DFT results

rhombohedral Fe₃Pd₃Pt₂ (R3̄m) by DFT-LDA (remark: not the ground state) -> DOS within ~0.2 eV of E_F 0.889 states/eV per atom, spin polarization near the Fermi level -41.46 %, largest local spin magnetic moment μ_spin 2.946 μB
orthorhombic Ca₃N₃Ni (Cmcm) by SevenNet-l3i5 (machine-learned potential) -> G_Hill 31.25 GPa, E_Hill 81.61 GPa, ν_H 0.306, polycrystalline longitudinal elastic wave velocity v_l 5.726 km s⁻¹, speed of sound (shear waves, polycrystal) 3.029 km s⁻¹, elastic Debye temperature θ_D 405.3 K
monoclinic Si₂Sr₃Zn₄ (C2/m), +0.75% (001) biaxial strain by SevenNet-0 (machine-learned potential) -> energy difference ΔE with respect to the unstrained lattice 0.547 meV/atom, mean in-plane normal stress in the tension-positive convention 0.464 GPa
SrB2PtO6 (R-3), -3.6% biaxial strain in the (0001) plane by GGA-PBEsol -> hole eff. mass (directional harmonic avg.) 2.320 m₀, mean in-plane normal stress in the tension-positive convention -8.018 GPa
monoclinic EuMg₅ (C2/m) by GGA-PBEsol -> spin polarization near the Fermi level 37.60 %, largest local spin magnetic moment μ_spin 7.004 μB, relative total energy (P6/mmm phase taken as zero) 28.49 meV/atom
tetragonal BrCdCl₂Cs (P4/mmm) by HSE -> stiffness matrix element C33 52.17 GPa, stiffness matrix element C44 11.59 GPa, ν_H 0.296, polycrystalline longitudinal elastic wave velocity v_l 3.438 km s⁻¹, speed of sound (shear waves, polycrystal) 1.851 km s⁻¹, elastic Debye temperature θ_D 195.4 K
Mg2TaN3 (C2/m) by SevenNet-0 (machine-learned potential) -> G_Hill 81.00 GPa, E_Hill 211.2 GPa, ν_H 0.304, polycrystalline longitudinal elastic wave velocity v_l 6.402 km s⁻¹, speed of sound (shear waves, polycrystal) 3.400 km s⁻¹, elastic Debye temperature θ_D 512.9 K
hexagonal F₆Rb₂U (P6̄2m) by GGA-PBEsol -> magnetization M 0.22 μB/atom
CH3Cl3Sn (Pnma), +3.6% shear strain between [001] and [010] by HSE06+D3(BJ) -> m_e* 0.70 m₀
monoclinic AgHgO₂PS₂ (C2) by MACE-MPA-0 (machine-learned potential) -> lowest optical phonon frequency at Γ (imaginary shown as negative) 37.07 cm-1
rhombohedral CdS₃SeZn₃ (R3m) by WC (remark: doubtful: it includes the strain energy of another functional's geometry) -> formation energy from the elements -0.58 eV/atom
rhombohedral HgS₅Sn₄ (R3̄m) by MACE-MPA-0 (machine-learned potential) -> stiffness matrix element C11 44.39 GPa, stiffness matrix element C12 84.67 GPa, stiffness matrix element C13 51.81 GPa, stiffness matrix element C33 74.49 GPa, stiffness matrix element C44 -65.91 GPa